DFT results

EAM (force field) run on L12 Pt₃Co finished: longitudinal speed of sound in a polycrystal = 4.514 km/s, transverse speed of sound in a polycrystal = 2.053 km/s, elastic Debye temperature = 286.2 K
rev-vdW-DF2 run on cubic SbS₂ (Pa3̄, cubic) finished: energy of formation = -0.10 eV per atom